| Formula | Symmetry | Case | Functional | Result |
|---|---|---|---|---|
| C10H4Cl4N2O2 | C2/c | at 3 GPa | r2SCAN+D3(BJ) | longest distance from C to its first shell of neighbours 1.462 Å; change in volume -13.95 % |
| orthorhombic Ba<sub>2</sub>Lu<sub>2</sub>O<sub>5</sub> | Ima2 | ε<sub>biax</sub> = -0.75% in the (100) plane | r²SCAN | lattice constant a 16.70 Å; lattice constant b 6.276 Å; lattice constant c 6.094 Å; density 7.326 g/cm³; mean distance to the nearest neighbour 2.252 Å; shortest distance from Ba to its first shell of neighbours 2.662 Å |
| monoclinic C<sub>6</sub>H<sub>21</sub>AlN<sub>3</sub>P | Cc | - | PET-OMAD-S+D3(BJ) (machine-learned potential) | lowest optical phonon at the zone centre (negative if imaginary) -27.73 cm⁻¹ |
| K2TiWN4 | I-4 | - | HSE06 | calculated smallest direct gap 3.121 eV; shear modulus (Hill average) 30.51 GPa; Young's modulus (Hill average) 78.28 GPa; elastic constant C11 121.8 GPa; elastic constant C12 20.53 GPa; elastic constant C13 43.52 GPa |